{"compound": "Pd₃HfMg", "space_group": "Cm, no. 8", "method": "r2SCAN meta-GGA", "Im ε_inter at ħω = 3 eV": 14, "Im ε_inter at ħω = 5 eV": 10}
{"compound": "GaCuPd₂", "space_group": "I4/mmm, no. 139", "method": "r2SCAN meta-GGA", "Im ε_inter at ħω = 0.5 eV": 13, "Im ε_inter at ħω = 0.75 eV": 11, "Im ε_inter at ħω = 1 eV": 14, "Im ε_inter at ħω = 1.25 eV": 12, "Im ε_inter at ħω = 1.5 eV": 13, "Im ε_inter at ħω = 2 eV": 14}
{"compound": "Ag₃Mg₂", "space_group": "I4/mmm, no. 139", "method": "r2SCAN meta-GGA", "Im ε_inter at ħω = 3 eV": 6.0, "Im ε_inter at ħω = 5 eV": 2.8}
{"compound": "Y₈C₃OS₃", "space_group": "R-3m, no. 166", "method": "r2SCAN meta-GGA", "Im ε_inter at ħω = 3 eV": 5.4, "Im ε_inter at ħω = 5 eV": 5.9}
{"compound": "Ga₂Ni₃Y", "space_group": "P-62m, no. 189", "method": "r2SCAN meta-GGA", "Im ε_inter at ħω = 3 eV": 10, "Im ε_inter at ħω = 5 eV": 7.5}
{"compound": "Ni₉MoGe₂", "space_group": "P4/mmm, no. 123", "method": "r2SCAN meta-GGA", "Im ε_inter at ħω = 3 eV": 15, "Im ε_inter at ħω = 5 eV": 8.0}
{"compound": "Al₃PdHf₃Ge₂", "space_group": "P-62m, no. 189", "method": "r2SCAN meta-GGA", "Im ε_inter at ħω = 0.5 eV": 79, "Im ε_inter at ħω = 0.75 eV": 41, "Im ε_inter at ħω = 1 eV": 35, "Im ε_inter at ħω = 1.25 eV": 29, "Im ε_inter at ħω = 1.5 eV": 22, "Im ε_inter at ħω = 2 eV": 23}
{"compound": "SnNb₄Ta", "space_group": "C2/m, no. 12", "method": "r2SCAN meta-GGA", "Im ε_inter at ħω = 0.5 eV": 88, "Im ε_inter at ħω = 0.75 eV": 61, "Im ε_inter at ħω = 1 eV": 43, "Im ε_inter at ħω = 1.25 eV": 35, "Im ε_inter at ħω = 1.5 eV": 29, "Im ε_inter at ħω = 2 eV": 25}
{"compound": "V2ZnAl", "space_group": "P4/mmm", "method": "r2SCAN meta-GGA", "Im ε_inter at ħω = 0.5 eV": 18, "Im ε_inter at ħω = 0.75 eV": 12, "Im ε_inter at ħω = 1 eV": 15, "Im ε_inter at ħω = 1.25 eV": 17, "Im ε_inter at ħω = 1.5 eV": 18, "Im ε_inter at ħω = 2 eV": 26}
{"compound": "AlPt₅Mg₄", "space_group": "P4/mmm, no. 123", "method": "r2SCAN meta-GGA", "Im ε_inter at ħω = 3 eV": 11, "Im ε_inter at ħω = 5 eV": 4.9}
{"compound": "BiPd₆Li", "space_group": "P4/mmm, no. 123", "method": "r2SCAN meta-GGA", "Im ε_inter at ħω = 0.5 eV": 43, "Im ε_inter at ħω = 0.75 eV": 41, "Im ε_inter at ħω = 1 eV": 45, "Im ε_inter at ħω = 1.25 eV": 51, "Im ε_inter at ħω = 1.5 eV": 39, "Im ε_inter at ħω = 2 eV": 25}
{"compound": "NbTe₃", "space_group": "Cmcm, no. 63", "method": "r²SCAN+rVV10", "Im ε_inter at ħω = 3 eV": 15, "Im ε_inter at ħω = 5 eV": 9.3}
{"compound": "AlCuCa₂", "space_group": "Amm2, no. 38", "method": "r2SCAN meta-GGA", "Im ε_inter at ħω = 0.5 eV": 38, "Im ε_inter at ħω = 0.75 eV": 32, "Im ε_inter at ħω = 1 eV": 19, "Im ε_inter at ħω = 1.25 eV": 15, "Im ε_inter at ħω = 1.5 eV": 15, "Im ε_inter at ħω = 2 eV": 7.7}
{"compound": "BiPd₂Ba", "space_group": "Pmmn, no. 59", "method": "r²SCAN+rVV10", "Im ε_inter at ħω = 3 eV": 7.2, "Im ε_inter at ħω = 5 eV": 7.0}
{"compound": "Pd₆Ba₂SbP", "space_group": "R-3m, no. 166", "method": "r2SCAN meta-GGA", "Im ε_inter at ħω = 0.5 eV": 39, "Im ε_inter at ħω = 0.75 eV": 31, "Im ε_inter at ħω = 1 eV": 15, "Im ε_inter at ħω = 1.25 eV": 13, "Im ε_inter at ħω = 1.5 eV": 14, "Im ε_inter at ħω = 2 eV": 15}
{"compound": "Ag₄Ba₃Ge₂", "space_group": "C2/m, no. 12", "method": "r2SCAN meta-GGA", "Im ε_inter at ħω = 3 eV": 6.0, "Im ε_inter at ħω = 5 eV": 4.8}